When Be$_{15}$Ge$_{16}$P$_{32}$Sn (P$\bar{4}$, No. 81) is calculated with hybrid DFT (HSE06), the formation energy is -0.29 eV/atom.
We ran r²SCAN+U on La2FeO5 (Pnma) and found that its formation energy is -2.91 eV/atom.
We ran DFT (r2SCAN) on Cu$_5$LaSi$_3$ (Cmcm, No. 63) and found that its formation energy is -0.35 eV/atom.
We ran r²SCAN+rVV10 on Cu$_2$GeS$_3$SeZn (Cm, No. 8) and found that its formation energy is -0.52 eV/atom.
We ran r²SCAN+rVV10 on thallium indium disulfide-III (P6$_3$/mmc, No. 194) and found that its formation energy is -0.72 eV/atom.
When rock-salt lutetium bismuthide is calculated with r²SCAN+rVV10, the formation energy is -0.93 eV/atom.
We ran r²SCAN+rVV10 on YB (R-3m) and found that its formation energy is -0.43 eV/atom.
When Ca24Mg7ScO32 (Fmmm) is calculated with r²SCAN0, the formation energy is -3.07 eV/atom.